DFT results

1. tetragonal NbCu4 (space group I4/m, #87): PBEsol+DMFT maximum PM-phase persistent d-shell moment 0.276 Bohr magnetons, maximum instantaneous local moment of a d shell 1.799 Bohr magnetons, quasiparticle mass renormalisation 1.145
2. tetragonal MnN (space group I4/mmm, #139): PBEsol+DMFT maximum PM-phase persistent d-shell moment 3.267 Bohr magnetons, maximum instantaneous local moment of a d shell 3.523 Bohr magnetons
3. rhombohedral Fe2NiTe3 (space group R-3c, #167): PBEsol+DMFT maximum PM-phase persistent d-shell moment 0.670 Bohr magnetons, maximum instantaneous local moment of a d shell 1.812 Bohr magnetons, quasiparticle mass renormalisation 1.719
4. tetragonal VNi8 (space group I4/mmm, #139): PBEsol+DMFT maximum PM-phase persistent d-shell moment 0.174 Bohr magnetons, maximum instantaneous local moment of a d shell 1.884 Bohr magnetons, quasiparticle mass renormalisation 1.780